Calculated properties

| Formula | Space group | System | Theory | Result |
|---|---|---|---|---|
| Ba4Se3Te | I4/mmm | -0.5% uniaxial strain along [110] | DFT (r2SCAN) | min. optical phonon freq. at Γ (imag. as negative) 48.94 cm^-1; average ε$_{∞}$ 4.914; direction-averaged n(0) 2.217 |
| CaIn2Si2 | P-3m1 | - | DFT-PBEsol | min. optical phonon freq. at Γ (imag. as negative) 66.76 cm^-1; phonon-limited in-plane resistivity ρ$_{ab}$ at room temperature 30.05 μΩ·cm; phonon-limited electrical resistivity ρ$_{c}$ at room temperature 54.12 μΩ·cm; electron-phonon coupling constant λ 0.224; electronic mean free path at room temperature 14.65 nm |
| ordered Ga$_{0.5}$Al$_{0.5}$N | P4/nmm | [110], [001] shear strain component = +1.5% | DFT (r2SCAN) | min. optical phonon freq. at Γ (imag. as negative) 168.5 cm^-1; Tr(κ$_{L}$)/3 at room temperature 20.07 W/m-K; κ$_{lat}$ ⊥ c at room temperature 22.38 W/m-K; lattice contribution to the c-axis thermal conductivity at room temperature 15.43 W/m-K; orientation-averaged phonon thermal conductivity at room temperature for isotopically pure material 20.18 W/m-K |
| Cu3ZnGa2 | P4/mmm | - | DFT (r2SCAN) | min. optical phonon freq. at Γ (imag. as negative) 83.72 cm^-1 |
| lanthanum tantalate | I4$_{1}$/a | - | DFT-PBEsol | min. optical phonon freq. at Γ (imag. as negative) 57.93 cm^-1 |
| Ti2SiC | R3m | - | DFT (r2SCAN) | min. optical phonon freq. at Γ (imag. as negative) 189.6 cm^-1 |
| SrThBr$_{6}$ | R-3 | (0001) plane strained biaxially by -1% | DFT-PBEsol | min. optical phonon freq. at Γ (imag. as negative) 32.36 cm^-1; average ε$_{∞}$ 3.497; direction-averaged n(0) 1.870; optical birefringence (extraordinary minus ordinary) 0.005 |
| Sn2TeSe6 | C2/m | - | r²SCAN+rVV10 | min. optical phonon freq. at Γ (imag. as negative) 46.34 cm^-1 |